We ran r2SCAN+SOC on ZrNbRu in No. 107 and found that its ΔH<sub>f</sub> is -0.37 eV atom⁻¹. When ordered In<sub>0.25</sub>Ga<sub>0.75</sub>Sb<sub>0.5</sub>As<sub>0.5</sub> in No. 6 is calculated with GGA-PBEsol, the ΔH<sub>f</sub> is -0.15 eV atom⁻¹. We ran HSE on BeHg<sub>2</sub>Cd<sub>2</sub>S<sub>5</sub> in No. 44 and found that its ΔH<sub>f</sub> is -0.58 eV atom⁻¹. When CaAuP in No. 194 is calculated with LDA, the ΔH<sub>f</sub> is -0.98 eV atom⁻¹. We ran HSE on ScMo<sub>5</sub> in No. 12 and found that its ΔH<sub>f</sub> is 0.07 eV atom⁻¹. When Zn<sub>3</sub>Se<sub>2</sub>Te in No. 25 is calculated with r²SCAN, the ΔH<sub>f</sub> is -0.73 eV atom⁻¹. When TiNb2Pt in Ama2 is calculated with HSE, the ΔH<sub>f</sub> is -0.63 eV atom⁻¹. We ran SCAN+rVV10 on Fr2ZnF4 in I4/mmm and found that its ΔH<sub>f</sub> is -2.83 eV atom⁻¹. We ran HSE on MgRhPdZn in No. 216 (remark: doubtful: it includes the strain energy of another functional's geometry) and found that its ΔH<sub>f</sub> is -0.74 eV atom⁻¹. We ran r²SCAN on ordered ZnSn<sub>0.5</sub>Si<sub>0.5</sub>As<sub>2</sub> in No. 121 and found that its ΔH<sub>f</sub> is -0.26 eV atom⁻¹. When Cd<sub>5</sub>Hg<sub>2</sub>S<sub>6</sub>Se in No. 44 is calculated with PET-OMat-S (machine-learned potential), the ΔH<sub>f</sub> is -0.50 eV atom⁻¹. We ran PET-OMat-S (machine-learned potential) on inverse Heusler Mn<sub>2</sub>CoSi and found that its ΔH<sub>f</sub> is -0.41 eV atom⁻¹. When CoS (cobalt(II) sulfide) in No. 216 is calculated with HSE, the ΔH<sub>f</sub> is 0.10 eV atom⁻¹. When CoS (P63/mmc) is measured, the formation enthalpy is -80.8 kJ/mol (298 K). When SrAl2Te4 in P4/nbm is calculated with AM05, the ΔH<sub>f</sub> is -0.80 eV atom⁻¹. When KNa<sub>2</sub>SbO<sub>4</sub> in No. 121 is calculated with r²SCAN, the ΔH<sub>f</sub> is -1.75 eV atom⁻¹. When LaY<sub>2</sub>Cu<sub>3</sub>O<sub>6</sub> in No. 12 is calculated with SOGGA (remark: doubtful: it includes the strain energy of another functional's geometry), the ΔH<sub>f</sub> is -2.33 eV atom⁻¹. When Mg2Pd3Zn in P4/mmm is calculated with MS-B86bl, the ΔH<sub>f</sub> is -0.68 eV atom⁻¹. We ran HSE on Pb3SiGe4 in R3m and found that its ΔH<sub>f</sub> is 0.26 eV atom⁻¹. We ran vdW-DF3-opt1 on ordered ZnS<sub>0.25</sub>Se<sub>0.25</sub>Te<sub>0.5</sub> in No. 121 and found that its ΔH<sub>f</sub> is -0.55 eV atom⁻¹. We ran GGA-PBEsol on KNaCdSn in No. 216 and found that its ΔH<sub>f</sub> is -0.15 eV atom⁻¹. When Al<sub>5</sub>C<sub>3</sub>N in No. 186 is calculated with WC (remark: doubtful: it includes the strain energy of another functional's geometry), the ΔH<sub>f</sub> is -0.39 eV atom⁻¹. When Ba2MgIn3 in Cm is calculated with MS-PBEl (remark: doubtful: it includes the strain energy of another functional's geometry), the ΔH<sub>f</sub> is -0.47 eV atom⁻¹. When CdAu<sub>2</sub>F<sub>8</sub> in No. 12 is calculated with r2SCAN+rVV10+SOC, the ΔH<sub>f</sub> is -1.57 eV atom⁻¹. We ran OFR2 on IrNiIn4 in P4/mmm and found that its ΔH<sub>f</sub> is -0.22 eV atom⁻¹.